optB86b-vdW on r2SCAN geometries gives Cr diffusing interstitially in V$_2$AlC (P6$_3$/mmc, no. 194) a μ(Cr) at the transition state of 0 μ_B.
PBEsol on r2SCAN geometries predicts that Cr on the Si site (Cr$_\text{Si}$) in Ti$_3$SiC$_2$ (P6$_3$/mmc, no. 194) has a μ(Cr) of 1.76 μ_B.